rock-salt BaO in No. 225, germanium-on-oxygen substitution, 1/27 substitution by BEEF-vdW -> net spin magnetic moment per cell 1.999 Bohr magnetons, maximum local spin moment 0.615 Bohr magnetons
CuSeO<sub>4</sub> in No. 15, tantalum-on-selenium substitution, 1/6 substitution by N12 -> net spin magnetic moment per cell 5 Bohr magnetons, maximum local spin moment 0.564 Bohr magnetons
RbCN<sub>5</sub>O<sub>2</sub> in No. 1, barium-on-rubidium substitution, 1/4 substitution by r2SCAN meta-GGA -> net spin magnetic moment per cell 1 Bohr magnetons, maximum local spin moment 0.187 Bohr magnetons
ordered CdSe<sub>0.5</sub>Te<sub>0.5</sub> in No. 122, bismuth-on-tellurium substitution, 1/8 substitution by LMBJ (remark: doubtful) -> net spin magnetic moment per cell 1 Bohr magnetons
zinc-blende BeS in No. 216, rhodium-on-beryllium substitution, 1/27 substitution by r²SCAN+D3(BJ)-ATM -> net spin magnetic moment per cell 3 Bohr magnetons, maximum local spin moment 1.560 Bohr magnetons
TiCaF<sub>6</sub> in No. 148, neutral calcium vacancy, periodic cell with 32 atoms by r2SCAN meta-GGA -> net spin magnetic moment per cell 2 Bohr magnetons, maximum local spin moment 0.211 Bohr magnetons
CuSO<sub>4</sub>, chlorine-on-oxygen substitution (1-fold site) in a sheet, 1/16 substitution by r2SCAN meta-GGA (remark: not the ground state) -> net spin magnetic moment per cell 3 Bohr magnetons, maximum local spin moment 0.606 Bohr magnetons
MnCsCl<sub>3</sub> in No. 160, indium-on-manganese substitution (site 2 of 3), 1/6 substitution by DFT-LDA (remark: doubtful: the moment doesn't fit the electron count, so bands are partly filled on this k-mesh) -> net spin magnetic moment per cell 5.778 Bohr magnetons, maximum local spin moment 4.306 Bohr magnetons
Al<sub>5</sub>In<sub>2</sub>As<sub>5</sub>Sb<sub>2</sub> in No. 8, neutral antimony vacancy (site 2 of 2), periodic cell with 42 atoms by DFT-LDA (remark: doubtful: the moment doesn't fit the electron count, so bands are partly filled on this k-mesh) -> net spin magnetic moment per cell 0.879 Bohr magnetons, maximum local spin moment 0.186 Bohr magnetons
GdCuOSe in P4/nmm, I substituting for Se, 1 in 8 by r2SCAN meta-GGA (remark: doubtful) -> net spin magnetic moment per cell 56.18 Bohr magnetons, maximum local spin moment 6.925 Bohr magnetons
SnGe<sub>2</sub>SiSe<sub>8</sub> in No. 3, chlorine-on-selenium substitution (next to 1 Si and 1 Sn), 1/16 substitution by DFT (PBEsol) -> net spin magnetic moment per cell 0.981 Bohr magnetons, maximum local spin moment 0.185 Bohr magnetons
CdZnS2 in P3m1, neutral Cd vacancy (site 2 of 3), 36-atom cell by DFT-LDA (remark: doubtful) -> net spin magnetic moment per cell 0.260 Bohr magnetons, maximum local spin moment 0.038 Bohr magnetons
ordered Hf<sub>0.2</sub>Zr<sub>0.8</sub>Co in No. 123, sodium-on-zirconium substitution (site 1 of 2), 1/16 substitution by DFT (PBEsol) (remark: doubtful) -> net spin magnetic moment per cell 11.38 Bohr magnetons, maximum local spin moment 0.793 Bohr magnetons
Cs2K2ZnSb2 in R-3m, neutral Sb vacancy, 28-atom cell by r2SCAN meta-GGA -> net spin magnetic moment per cell 0.988 Bohr magnetons, maximum local spin moment 0.079 Bohr magnetons
K2SO3 in P-3m1, Ba substituting for K (site 3 of 3), 1 in 12 by DFT (PBEsol) -> net spin magnetic moment per cell 1 Bohr magnetons, maximum local spin moment 0.141 Bohr magnetons
AgBaTeF in No. 129, cadmium-on-silver substitution, 25% Cd doping by SOGGA (remark: doubtful) -> net spin magnetic moment per cell 0.139 Bohr magnetons, maximum local spin moment 0.026 Bohr magnetons